DFT results

WSnS<sub>2</sub>Se<sub>2</sub> [P-3m1, No. 164]; rVV10; mean density of states in a window of roughly ±0.2 eV centred on E<sub>F</sub> 0.311 states/eV per atom; Voigt–Reuss–Hill shear modulus 23.33 GPa; modulus of elasticity (Hill average) 58.94 GPa; elastic stiffness constant C<sub>11</sub> 118.0 GPa; elastic stiffness constant C<sub>12</sub> 32.95 GPa; elastic stiffness constant C<sub>13</sub> 19.50 GPa
hafnium copper germanide HfCuGe [P6<sub>3</sub>/mmc, No. 194]; DFT (PBEsol); mean density of states in a window of roughly ±0.2 eV centred on E<sub>F</sub> 0.330 states/eV per atom
V4Ge3Sn [R3m]; DFT (PBEsol); mean density of states in a window of roughly ±0.2 eV centred on E<sub>F</sub> 0.925 states/eV per atom
InGa4As3Sb2 [R3m]; DFT-LDA; mean density of states in a window of roughly ±0.2 eV centred on E<sub>F</sub> 0.033 states/eV per atom
InGeTe2 [R-3m], +1% uniaxial strain along [1-100]; DFT (PBEsol); mean density of states in a window of roughly ±0.2 eV centred on E<sub>F</sub> 0.417 states/eV per atom; ⟨v<sub>F</sub>⟩ 7.494 10⁵ m/s; energy relative to the unstrained structure 0.388 meV/atom; σ (uniaxial, tension positive) 0.456 GPa
Mg<sub>3</sub>Y<sub>4</sub>Al intermetallic [P4/mmm, No. 123]; PBEsol+SOC; mean density of states in a window of roughly ±0.2 eV centred on E<sub>F</sub> 1.001 states/eV per atom
W5Nb4 [C2/m]; HSE06 hybrid DFT; mean density of states in a window of roughly ±0.2 eV centred on E<sub>F</sub> 0.459 states/eV per atom
Ni2SnSb [P-6m2], +2.4% biaxial strain in the (0001) plane; DFT-LDA; mean density of states in a window of roughly ±0.2 eV centred on E<sub>F</sub> 0.511 states/eV per atom; ⟨v<sub>F</sub>⟩ 6.490 10⁵ m/s
HfTe<sub>2</sub>S [P2<sub>1</sub>/m, No. 11]; r2SCAN+D3(BJ); mean density of states in a window of roughly ±0.2 eV centred on E<sub>F</sub> 0.214 states/eV per atom
gamma-titanium aluminide; rev-vdW-DF2; mean density of states in a window of roughly ±0.2 eV centred on E<sub>F</sub> 0.917 states/eV per atom; ⟨v<sub>F</sub>⟩ 3.633 10⁵ m/s
rhodium gallium germanide Rh<sub>2</sub>Ga<sub>2</sub>Ge [P-3m1, No. 164]; PBEsol+SOC; mean density of states in a window of roughly ±0.2 eV centred on E<sub>F</sub> 0.532 states/eV per atom
Sc<sub>2</sub>GeSe [R-3m, No. 166], cell parameters taken from Sc<sub>2</sub>GeS; SCAN; mean density of states in a window of roughly ±0.2 eV centred on E<sub>F</sub> 0.202 states/eV per atom; ⟨v<sub>F</sub>⟩ 5.736 10⁵ m/s
VSSe [P6<sub>3</sub>mc, No. 186]; DFT-LDA; mean density of states in a window of roughly ±0.2 eV centred on E<sub>F</sub> 0.774 states/eV per atom; maximum site-projected spin moment 0.000 μB
TaVMoRu [P4mm]; HSE06 hybrid DFT; mean density of states in a window of roughly ±0.2 eV centred on E<sub>F</sub> 0.245 states/eV per atom; ⟨v<sub>F</sub>⟩ 4.680 10⁵ m/s; Voigt–Reuss–Hill shear modulus 127.7 GPa; modulus of elasticity (Hill average) 330.0 GPa; elastic stiffness constant C<sub>11</sub> 507.8 GPa; elastic stiffness constant C<sub>12</sub> 137.6 GPa
Pb4SiGe3 [R3m]; HSE06 hybrid DFT; mean density of states in a window of roughly ±0.2 eV centred on E<sub>F</sub> 0.299 states/eV per atom
indium cobalt nickel antimonide In<sub>2</sub>CoNiSb<sub>2</sub> [R3m, No. 160], +1% equibiaxial strain in (10-10); DFT (PBEsol); mean density of states in a window of roughly ±0.2 eV centred on E<sub>F</sub> 0.371 states/eV per atom; energy relative to the unstrained structure 1.868 meV/atom; average in-plane stress (tensile positive) 1.517 GPa
β-molybdenum monoboride [Cmcm, No. 63]; DFT (PBEsol); mean density of states in a window of roughly ±0.2 eV centred on E<sub>F</sub> 0.444 states/eV per atom; ⟨v<sub>F</sub>⟩ 5.877 10⁵ m/s
PtRh<sub>3</sub> intermetallic [P4/mmm, No. 123], cell parameters taken from PtAu<sub>3</sub>; r2SCAN meta-GGA; mean density of states in a window of roughly ±0.2 eV centred on E<sub>F</sub> 1.819 states/eV per atom; ⟨v<sub>F</sub>⟩ 3.229 10⁵ m/s; Drude plasma energy ħω_p averaged over directions 6.641 eV; ab-plane unscreened plasma frequency 6.903 eV; intraband plasma frequency ω<sub>p</sub> (E ∥ c) 6.082 eV; mean ρ<sub>0</sub> × λ over crystal directions 4.856 10⁻¹⁶ Ω m²
Cd<sub>2</sub>SnSiAs<sub>4</sub> [I-42m, No. 121], uniaxial strain ∥ [100]: +2.4%; r2SCAN meta-GGA; mean density of states in a window of roughly ±0.2 eV centred on E<sub>F</sub> 0.051 states/eV per atom; energy relative to the unstrained structure 2.243 meV/atom; σ (uniaxial, tension positive) 1.176 GPa
L12 VRh<sub>3</sub>, uniaxial strain ∥ [001]: -2.4%; optB88-vdW; mean density of states in a window of roughly ±0.2 eV centred on E<sub>F</sub> 0.643 states/eV per atom; ⟨v<sub>F</sub>⟩ 4.689 10⁵ m/s; energy relative to the unstrained structure 7.670 meV/atom; σ (uniaxial, tension positive) -7.344 GPa
cesium sodium zinc fluoride Cs<sub>2</sub>NaZnF<sub>6</sub> [Fm-3m, No. 225], 16 GPa; DFT-LDA (remark: doubtful: the average over energy may be far from the value at the Fermi level itself, and can even change the other way); mean density of states in a window of roughly ±0.2 eV centred on E<sub>F</sub> 1.158 states/eV per atom
CaCo<sub>2</sub>SiSb [I4mm, No. 107], +2.4% equibiaxial strain in (001); DFT-LDA; mean density of states in a window of roughly ±0.2 eV centred on E<sub>F</sub> 0.794 states/eV per atom
scandium titanium nitride Sc<sub>2</sub>TiN<sub>2</sub> [R-3m, No. 166], cell parameters taken from Sc<sub>2</sub>ZrN<sub>2</sub>; DFT (PBEsol); mean density of states in a window of roughly ±0.2 eV centred on E<sub>F</sub> 0.514 states/eV per atom; Drude plasma energy ħω_p averaged over directions 2.602 eV; ab-plane unscreened plasma frequency 3.006 eV; intraband plasma frequency ω<sub>p</sub> (E ∥ c) 1.496 eV; mean ρ<sub>0</sub> × λ over crystal directions 24.36 10⁻¹⁶ Ω m²; ρ<sub>0λ</sub> within the basal plane 17.84 10⁻¹⁶ Ω m²
Ni<sub>5</sub>Al<sub>2</sub> intermetallic [R-3m, No. 166]; DFT-LDA; mean density of states in a window of roughly ±0.2 eV centred on E<sub>F</sub> 0.596 states/eV per atom